Within r²SCAN, a chalcopyrite cadmium germanium diarsenide(110) slab (t_film = 6.3 Å) is found to have an ionization energy of 5.3 eV. Within rev-vdW-DF2, the neutral Se vacancy (VSe) in PtSSe (C2/m, no. 12) (pure-element reservoirs, 36-atom supercell) (remark: doubtful: it includes the strain energy of another functional's geometry) is found to have an E_f of 1.8 eV. The neutral Fe vacancy (VFe) in C16 Zr₂Fe (24-atom simulation cell, Zr-rich chemical potentials) was studied in GGA-PBEsol, where its E_f equals 1.2 eV. Within r2SCAN+rVV10, the neutral Sc vacancy (VSc) in ScAl₃O₆ (R3, no. 146) (pure-element reservoirs, 40-atom supercell) (remark: doubtful: it includes the strain energy of another functional's geometry) is found to have an E_f of 13.5 eV. Zn₁₅PS₁₄ (Cm, no. 8) was studied in PW91 (remark: doubtful), where its highest spin moment of any atom equals 0.005 Bohr magnetons. Within GGA-PBEsol, B2 BeCo is found to have a net magnetic moment μ of 0.2 Bohr magnetons per atom. an ordered Hg₀.₂Mg₀.₈Te(100) slab (I4̄, no. 82) (t_film = 20.4 Å) was studied in RPBE, where its calculated E_g^dir equals 1.628 eV. Within GGA-PBE, delta′-niobium(III) nitride (P6₃/mmc, no. 194) is found to have a length of lattice vector a of 2.983 angstrom, a c lattice constant of 5.570 angstrom, a ρ of 8.272 g/cm³, a ⟨d_NN⟩ of 2.215 angstrom and a separation of the closest pair of atoms of 2.215 angstrom. Experiment gives it a = 2.968, c = 5.549 Å (δ', anti-NiAs type, 298 K). Experiment gives NbN (hexagonal) a density of 8.4 g/cm³. Sc₃B₅N₈ (Cm, no. 8) was studied in r²SCAN (remark: doubtful), where its harmonic mean of the directional hole effective masses equals 1.238 mₑ. Within r2SCAN+D3(BJ)-ATM, Sb substituting for As (site 2 of 5) in In6PAs5 (P3m1) (1 in 20) is found to have a calculated HOMO-LUMO gap of 0.175 eV. ordered Ba₀.₅Sr₀.₅ (Pm3̄m, no. 221) was studied in GGA-PBEsol, where its S-wave velocity of the polycrystalline material equals 1.335 km s⁻¹ and its Debye characteristic temperature from elastic data equals 116.2 K. Within r²SCAN, a (10-11) film of Zr (about 10 Å thick, with Y for the outermost Zr) is found to have an electron work function of 3.4 eV.